First-principles data

CH3C(CH3)C(CH3)CH3/Ru(10-11) adsorption system / rev-vdW-DF2 / zero-point energy change on adsorption: -0.04 eV / net Bader charge on the adsorbate: -0.17 e / work function change on adsorption (one adsorbate per 0.93 nm²): -1.13 eV / highest harmonic wavenumber of the adsorbate: 3034 cm-1
atomic Cl adsorbed on Si-terminated ZrSi2(021) (axes c < a < b) / rev-vdW-DF2 / zero-point energy change on adsorption: 0.03 eV / net Bader charge on the adsorbate: -0.72 e / work function change on adsorption (one adsorbate per 0.92 nm²): -0.07 eV / highest harmonic wavenumber of the adsorbate: 273 cm-1
adsorbed CH3C(CH3)NH on silicon-terminated MoSi2(10-11) (hexagonal polymorph) / rev-vdW-DF2 / zero-point energy change on adsorption: 0.06 eV / net Bader charge on the adsorbate: -1.26 e / work function change on adsorption (one adsorbate per 1.07 nm²): -0.63 eV / highest harmonic wavenumber of the adsorbate: 3316 cm-1
CH3CN adsorbed on Ni/Si-terminated NiSi(010) (axes b < a < c) / rev-vdW-DF2 / zero-point energy change on adsorption: 0.04 eV / net Bader charge on the adsorbate: -1.30 e / work function change on adsorption (one adsorbate per 1.16 nm²): -0.23 eV / highest harmonic wavenumber of the adsorbate: 3030 cm-1
TaCl4 on Si-terminated TaSi2(10-12) / rev-vdW-DF2 (remark: some starts fell apart, so it may be short-lived) / zero-point energy change on adsorption: 0.02 eV / net Bader charge on the adsorbate: -1.22 e / work function change on adsorption (one adsorbate per 1.53 nm²): 0.17 eV / highest harmonic wavenumber of the adsorbate: 253 cm-1
CH2CHCCH/Rh(211) adsorption system / rev-vdW-DF2 / zero-point energy change on adsorption: 0.03 eV / net Bader charge on the adsorbate: -0.42 e / work function change on adsorption (one adsorbate per 1.07 nm²): -0.44 eV / highest harmonic wavenumber of the adsorbate: 3016 cm-1
surface-bound HBr on (001)-oriented, Mo/N-terminated beta-phase Mo2N / rev-vdW-DF2 (remark: some starts fell apart, so it may be short-lived) / zero-point energy change on adsorption: 0.03 eV / net Bader charge on the adsorbate: -0.05 e / work function change on adsorption (one adsorbate per 1.08 nm²): -0.34 eV / highest harmonic wavenumber of the adsorbate: 2138 cm-1
AlH2F adsorbed on Al-terminated RuAl(100) / rev-vdW-DF2 / zero-point energy change on adsorption: 0.07 eV / net Bader charge on the adsorbate: -0.43 e / work function change on adsorption (one adsorbate per 1.07 nm²): 0.52 eV / highest harmonic wavenumber of the adsorbate: 1826 cm-1
Al(N(CH3)2)2Cp/Al3Sc(111) (Al/Sc termination) / rev-vdW-DF2 / zero-point energy change on adsorption: 0.03 eV / work function change on adsorption (one adsorbate per 2.03 nm²): -0.59 eV / highest harmonic wavenumber of the adsorbate: 3148 cm-1
CH3NCH2/Cu(111) adsorption system / rev-vdW-DF2 / zero-point energy change on adsorption: 0.05 eV / net Bader charge on the adsorbate: 0.05 e / work function change on adsorption (one adsorbate per 0.9 nm²): -1.23 eV / highest harmonic wavenumber of the adsorbate: 3056 cm-1
AlI3 adsorbed on Al-terminated Al3Ta(110) / rev-vdW-DF2 / zero-point energy change on adsorption: 0.01 eV / net Bader charge on the adsorbate: -0.92 e / work function change on adsorption (one adsorbate per 1.4 nm²): 0.32 eV / highest harmonic wavenumber of the adsorbate: 287 cm-1
MoO2F/Mo(111) adsorption system / rev-vdW-DF2 / zero-point energy change on adsorption: 0.03 eV / net Bader charge on the adsorbate: -1.90 e / work function change on adsorption (one adsorbate per 1.2 nm²): 0.35 eV / highest harmonic wavenumber of the adsorbate: 549 cm-1